Simulation summary

Crystal	System	Theory	Remark	¹¹⁵In nuclear quadrupole coupling constant [MHz]	N↑ − N↓ in the atom's Voronoi cell [electrons]
bixbyite In$_2$O$_3$	Mo$_{\mathrm{In}}$-V$_{\mathrm{In}}$ complex, charge +1, spin 1/2, on the In site with 6 O at a mean 2.18 Å and the In site with 6 O at a mean 2.19 Å, about C1 symmetry, nucleus: In with 6 O at 2.13 to 2.22 Å, 4.16 Å from the atom with the most spin	DD-PBE0 on HSE06 geometries	this charge is never the stable one	166	0.000